DFT results

| formula | space group | system | method | remark | result |
|---|---|---|---|---|---|
| Hf2V2C3 | No. 12 | - | r2SCAN meta-GGA | - | V/N 12.1 A^3/atom |
| CdInSbSe | No. 160 | - | r²SCAN+rVV10 | - | phonon thermal conductivity κ_ph in the direction where it is highest, from the Boltzmann equation with r2SCAN at 300 K 5.96 W/m·K |
| Pb4Sb3 | No. 166 | - | rev-vdW-DF2 | with spin-orbit coupling | E_hull (compound itself excluded from the hull) 63 meV atom⁻¹ |
| δ-strontium metasilicate | - | - | AMSET (on r²SCAN's bands) | - | μ_e in the photodiode 22.3 cm2/V·s; μ_p in the photodiode 1.2 cm2/V·s |
| Ga2GeS | No. 122 | - | HSE06 hybrid DFT | - | calculated direct band gap 1.47 eV; calculated fundamental gap including spin–orbit effects 1.45 eV; density 4.54 g/cm^3; E_hull (compound itself excluded from the hull) 20 meV atom⁻¹ |
| ZnGe(SO4)3 | No. 161 | - | r2SCAN meta-GGA | - | net magnetic moment μ 0.00 μB per atom |
| potassium scandium double molybdate (KScMo2O8) | No. 164 | (0001) face | r²SCAN+rVV10 | - | E_surf 0.35 J/m² |
| Bi3GaS6 | No. 36 | - | AMSET without the carriers' screening of phonons (r²SCAN's bands fitted to HSE06's, with spin-orbit coupling) | - | fraction of hole scattering due to polar phonons in the pure crystal at 900 K 93 %; AMSET p-type PF_best/PF_worst at 900 K and the optimal doping for the best axis 3.3; p-type PF_max (AMSET, best axis, 900 K) 7.7 μW/(cm K²); electrical conductivity σ computed with AMSET for 10¹⁹ cm⁻³ hole doping at 900 K 1 S/cm; AMSET carrier mobility at a p-type doping level of 10¹⁹ cm⁻³ and T = 900 K 1 cm2/V·s |